When WSnS4 [Pmma] is calculated with PBE+D3(BJ), the minimum optical phonon frequency ω$_{min}$ at the Γ point (imaginary modes negative) is 18.44 1/cm.
We ran PBEsol on orthorhombic W$_2$MoO$_9$ [Cmmm] (-2.25% biaxial strain parallel to (001)) and found that its E(ε) − E(0) is 23.63 meV/atom and its average in-plane normal stress (+ tensile, − compressive) is -11.26 GPa.